Calculated properties

compound & space group & functional & result \\
\hline
Ba2Cu4USe6 & No. 14 & DFT (r2SCAN) & electron mass (along b) 2.6 m_e; electron mass (at 6° from the normal to the bc plane) 3.3 m_e; electron mass (at 6° from c) 5.6 m_e \\
Hg2ZnF8 & No. 2 & r²SCAN+rVV10 & electron mass (at 12° from the normal to the ac plane) 1.3 m_e; electron mass (at 10° from c) 2.2 m_e; electron mass (normal to the bc plane) 44 m_e \\
Ba2InAlTe5 & No. 36 & r²SCAN+rVV10 & electron mass (along c) 0.57 m_e; electron mass (along a) 0.64 m_e; electron mass (along b) 2.6 m_e \\
CuInZrSe3 & No. 11 & DFT (r2SCAN) & electron mass (along b) 0.38 m_e; electron mass (at 15° from a) 1.6 m_e; electron mass (at 15° from the normal to the ab plane) 8.1 m_e \\
TlZnScF6 & No. 74 & DFT (r2SCAN) & electron mass (along b) 0.80 m_e; electron mass (along a) 2.7 m_e; electron mass (along c) 6.9 m_e \\
Sr2MnTeO6 & No. 87 & r²SCAN+U & electron mass (in the ab plane) 0.46 m_e; electron mass (along c) 0.39 m_e \\
C9H8BrN3O & No. 2 & r²SCAN+rVV10 & electron mass (along a) 4.4 m_e; electron mass (at 2° from the normal to the ab plane) 37 m_e \\
Li3Pb2USe6 & No. 12 & r²SCAN+rVV10 & electron mass (along a) 9.0 m_e; electron mass (along b) 11 m_e; electron mass (normal to the ab plane) 41 m_e \\
NH4CrF4 & No. 135 & r²SCAN+U+rVV10 & electron mass (in the ab plane) 0.92 m_e \\
K2MnV2O7 & No. 113 & r²SCAN+U & electron mass (in the ab plane) 11 m_e; electron mass (along c) 38 m_e \\
LaErS3 & No. 62 & DFT (r2SCAN) & electron mass (along b) 0.39 m_e; electron mass (along a) 0.54 m_e; electron mass (along c) 0.54 m_e \\
CaInBr3 & Cmcm & r²SCAN+rVV10 & electron mass (along a) 0.45 m_e; electron mass (along b) 0.51 m_e; electron mass (along c) 0.62 m_e \\